Simulation summary

MnCo2Sn3 (Cmmm, No. 65) by HSEsol (remark: doubtful: it relaxed to a cell whose proportions differ from the given one's by over 8%; without LO-TO splitting) -> maximum zone-center phonon frequency (no LO-TO splitting) 268 1/cm
HfCo2In (Immm, No. 71) by LDA -> DOS near EF (about ±0.4 eV) 0.719 states/eV per atom, spin polarization near the Fermi level 10.06 %, maximum local spin moment 0.513 μB
ordered InP0.8As0.2 (I-4, No. 82) by GFN1-xTB (tight binding) -> K0 65 GPa
AgMnInS3 (P1, No. 1) by PET-OMat-S (machine-learned potential) -> shear modulus (VRH average) 14.29 GPa, Young's modulus E in the Hill approximation 39.37 GPa, largest normal-mode wavenumber at the simulation cell's Brillouin-zone center 317.0 1/cm, ν_VRH 0.378, longitudinal sound speed in the polycrystalline material 4.108 km/s, polycrystalline shear wave velocity 1.820 km/s
Zn5S2Se2Te (R3m, No. 160), biaxially strained by +3% in the (10-10) plane by HSE06 -> calculated band-gap energy 0.81 eV
Pt5Au (P4/mmm, No. 123), biaxially strained by +2.4% in the (001) plane by BEEF-vdW -> lowest optical phonon frequency at Γ (imaginary shown as negative) 46.97 1/cm
Ta4ZrTi3Si4 (C2/m) by r2SCAN -> DOS near EF (about ±0.4 eV) 0.577 states/eV per atom, largest normal-mode wavenumber at the simulation cell's Brillouin-zone center 429.4 1/cm, energy of mixing ΔE_mix (reference states: TaTiSi and TaZrSi, both in space group I4/mmm) 9.865 meV atom⁻¹
NbPt (P4/nmm, No. 129) by PBEsol -> K0 235 GPa
ordered NbAs0.125P0.875 (Cmm2, No. 35), biaxially strained by +1.6% in the (010) plane by MACE-MPA-0 (machine-learned potential) (remark: without LO-TO splitting) -> maximum zone-center phonon frequency (no LO-TO splitting) 272 1/cm
TiMo3 (Immm, No. 71) by mBEEF -> DOS near EF (about ±0.2 eV) 0.619 states/eV per atom, average band velocity magnitude at EF 5.166 10⁵ m/s
Ag3Al (Cmmm) by AM05 -> lowest optical phonon frequency at Γ (imaginary shown as negative) 34.79 1/cm
CdSiBr6 (R-3, No. 148) by r²SCAN+D3(BJ)-ATM (remark: doubtful) -> direction-averaged hole mass mh (harmonic mean) 1.263 m_0